Computed values

CF$_2$ adsorbed on F-terminated Si(100)-(2×1) with one F per dimer atom, molecular adsorption, coverage 0.85 nm⁻²; HSE06-D3//r²SCAN+rVV10 (remark: not checked against measurements; at best metastable, as a reacted form is lower in r2SCAN+rVV10); adsorption energy (negative if bound): -0.28 eV